First-principles data

rhombohedral perovskite AlLaO3, Gd atom occupying a La lattice site (Gd(La)) | r²SCAN with HSE06 band edges (remark: a lower state may be missing) | only stable charge 0.00 e
cubic AlGa3P4 (#215), Er atom occupying a Ga lattice site (Er(Ga)), chemically ordered alloy | r²SCAN with HSE06 band edges | only stable charge 0.00 e